{"formula": "ZnY8C4", "sg": "C2/m", "xc": "DFT-r2SCAN", "volume per atom [Å^3/atom]": 21.9}
{"formula": "C7H7N2O8Pr", "sg": "P-1", "xc": "r2SCAN+rVV10", "electron effective mass m* (in-plane) [m_e]": 9.0, "electron effective mass mn* (density of states) [m_e]": 7.4, "effective density of states in the conduction band at 300 K [cm^-3]": 5e+20, "splitting between the lowest and second-lowest conduction bands [eV]": 0.11, "effective mass (holes) [m_e]": 45, "hole effective mass parallel to the layers [m_e]": 49}